interstitial H near the interface of amorphous SiO2 on β-Ga2O3(-201) (1.6 Å into the amorphous SiO2 from interface 2, bonded to 1 O at charge +1, bonded to 1 Ga at charge -1) was studied in HISS (remark: one site in one model; not converged with the cell's size; its depth differs with its charge; the same calculation in HSE06 missed its lab check), where its (+1/-1) CTL referenced to the VBM of β-Ga₂O₃ equals 4.46 eV.
Within TASK, a vacant oxygen site near the boundary between amorphous Al₂O₃ and the (2̄01) face of β-phase Ga₂O₃ (1.0 angstroms inside the Al₂O₃ (amorphous) from interface 2) (remark: one site in one model; a lower structure may be missing; the same calculation in HSE06 missed its lab check) is found to have a (+2/0) CTL referenced to the VBM of β-Ga₂O₃ of 3.98 eV.